Calculated properties

monoclinic Sc3Ga5O12 (Pm, no. 6)
functional: r²SCAN
volume: 11.5 Å³/atom